DFT results

Y₅InAl₂ in Fmmm, neutral Al-on-Y antisite (4-fold site), 32-atom supercell, elemental reference states / PET-OMat-S (machine-learned potential) / defect formation enthalpy ΔHf 0.1 eV
ZrRuRhGa(110) in F-43m, 8.8 Å thin film / r2SCAN+SOC (remark: doubtful: it includes the strain energy of another functional's geometry) / surface energy σ 2.1 J/m^2
MgScIr4Ga2 in P4/mmm, neutral Ir-on-Ga antisite (site 1 of 2), 32-atom cell / r2SCAN+SOC / DOS near EF (about ±0.4 eV) 0.327 states/eV per atom
Ag₂SnSe₃ in Fdd2, neutral vacancy on the Ag sublattice (site 2 of 3), 24-atom supercell, elemental reference states / DFT-PBEsol / defect formation enthalpy ΔHf 0.6 eV